Ag2Sr2C12Se3 [No. 143]; r2SCAN+rVV10; total magnetic moment per atom: 0.0 μB per atom
YOHSe [No. 186]; r2SCAN+rVV10; total magnetic moment per atom: 0.0 μB per atom
CoK2Cl6 [No. 139]; r2SCAN+U+rVV10; total magnetic moment per atom: 0.0 μB per atom
AlMn2RbO6 [No. 10]; r2SCAN+rVV10; ρ: 3.81 g/cm^3; decomposition energy (negative if stable): 14 meV per atom; cohesion energy: 5.29 eV/atom
Ga2Ru3W [No. 12], non-spin-polarized; DFT-r2SCAN; formation energy: -0.3 eV/atom
SrFe2Si2 [I4/mmm], no spin; DFT-r2SCAN; atomic volume: 17 Å³/atom
Ba3Te4 [Immm]; DFT-PBE; formation energy: -1.5 eV/atom
Sc5CsS8 [No. 12]; DFT-r2SCAN; atomic volume: 23 Å³/atom
RuBa2TlO6 [No. 12]; DFT-r2SCAN; current spin polarization P (maximized over direction): 0.0 %; maximum altermagnetic splitting ΔE_max: 0.00 eV; average altermagnetic (AM) splitting of opposite-spin bands: 0.000 eV
Tc2W2Pb3O13 [No. 42]; r2SCAN+U; atomic volume: 13 Å³/atom
FeVO3 [Pnma]; r2SCAN+rVV10; total magnetic moment per atom: 0.6 μB per atom [expt.: FeVO3 (phase not stated): saturation moment per atom = 0.03 μB (4.2 K, at 11 kG, weak net moment, vibrating coil magnetometer)]
ScVOs2B2 [P-62m]; DFT-r2SCAN; modulus of rigidity (G): 185.5 GPa; Young's modulus E: 455 GPa